First-principles data

Formula; System; Functional; Remark; Mean energy of the minority-spin Ce f level in the conduction band (above the valence band edge) [eV]; Bottom of the minority-spin Ce f level in the conduction band (above the valence band edge) [eV]; Top of the minority-spin Ce f level in the conduction band (above the valence band edge) [eV]; Filling of the minority-spin Ce f level in the conduction band [%]; Share on Ce of the minority-spin Ce f level in the conduction band [%]
In2O3 (Ia-3) at a substitutional Ce doping level of 1.9×10²¹/cm³ (6.25% of In positions); periodic array of neutral dopants, site beside 6 O, at the undoped r2SCAN lattice, site symmetry 2, no spin-orbit coupling; TASK on r2SCAN geometries; "not checked against measurements; another form is close in energy, and other methods may prefer it; dopant states pin the Fermi level, so the carrier count is an estimate"; 5.37; 5.14; 5.66; 0.0; 92